Simulation summary

r2SCAN meta-GGA gives BiCa2F in P2_1/c, no. 14 an atomic volume of 26.3 Å³/atom.